Calculations on the ALD surface step BH<sub>3</sub>* + F* → BH<sub>2</sub>* + HF* on Mo(110) with 10.7 nm⁻² of preadsorbed F (slab area 1.12 × 10⁻¹⁴ cm² per cell) with r2SCAN+rVV10//rev-vdW-DF2 (remark: the same calculation in rev-vdW-DF2 missed its lab check on clean surfaces' barriers; the layer rearranges into a higher form than its reference, and a lower one may exist; an adsorbed state may be short-lived; the layer has a lower arrangement that the search missed) yield a reverse barrier referenced to the products adsorbed separately of 0.84 eV.